Sm4Ge3S12 (R3c): calculated and measured properties

Density. Calculations give 4.7 g/cm³ with r2SCAN meta-GGA. Experiment gives 4.73 g/cm³ (rhombohedral R3c, X-ray density).